Calculated properties

Formula  System  Theory  Remark  Initial-state Hf 4f binding-energy shift (relative to the mean line 3 to 5.5 Å from the metal in the orthorhombic Hf0.5Zr0.5O2) [eV]
o-phase Hf0.5Zr0.5O2 MIM stack (TiN(111) electrodes, O excess of 5.6 atoms nm⁻²)  model's only Hf atom bonded to eight O in the orthorhombic Hf0.5Zr0.5O2 in a stack  PBEsol on r2SCAN geometries  atoms' shifts narrowly missed their lab check; one small model of the interface; the oxide has a head-to-head domain wall; the shift's zero is unsure by a few tenths of an eV; the frozen core made Hf's shifts 21% too large in test molecules  0.25
orthorhombic Hf0.5Zr0.5O2 capacitor with W(001) electrodes  model's only Hf atom bonded to five O in the orthorhombic Hf0.5Zr0.5O2 in a stack  PBEsol on r2SCAN geometries  atoms' shifts narrowly missed their lab check; one small model of the interface; the shift's zero is unsure by a few tenths of an eV; the frozen core made Hf's shifts 21% too large in test molecules  -0.28